First-principles data

InPd3NiSb in P3m1, trigonal by MACE-MPA-0 (machine-learned potential) -> softest optical mode frequency at q = 0 (negative if unstable) 39.44 cm^-1